First-principles data

Crystal  Symmetry  Case  Method  Remark  Defect formation energy [eV]
orthorhombic ordered In0.6Ga0.4N  Imm2  neutral In vacancy defect (site 1 of 2), pure-element reservoirs, 30-atom supercell  hybrid DFT (HSE06)  -  6.14
tetragonal AlMo6Pt  P-4m2  neutral antisite Al on the Pt sublattice, pure-element reservoirs, 32-atom supercell  SevenNet-0 (machine-learned potential)  -  0.06
trigonal Ga3In3Se5Te  P3m1  neutral antisite In on the Ga sublattice (site 2 of 3), pure-element reservoirs, 48-atom supercell  rVV10  -  0.11
tetragonal LaRhScSi2  I-4m2  neutral Rh vacancy defect, pure-element reservoirs, 25-atom supercell  SCAN+rVV10  doubtful: it includes the strain energy of another functional's geometry  2.72
orthorhombic ordered In0.4Ga0.6P0.8As0.2  Imm2  neutral native P interstitial, pure-element reservoirs, 30-atom supercell  PET-OMat-S (machine-learned potential)  -  2.46
tetragonal Cs2O13V5  I4mm  neutral O vacancy defect (site 4 of 4), pure-element reservoirs, 40-atom supercell  r2SCAN+D3(BJ)-ATM  doubtful: it includes the strain energy of another functional's geometry  5.46
tetragonal As2Ni4SbSr  P4/mmm  neutral native Sr interstitial, pure-element reservoirs, 32-atom supercell  DFT (r2SCAN)  -  2.71
Ba3Hf2MnO9  P-3m1  neutral H interstitial, 30-atom cell, from the pure elements  hybrid DFT (HSE06)  -  -0.14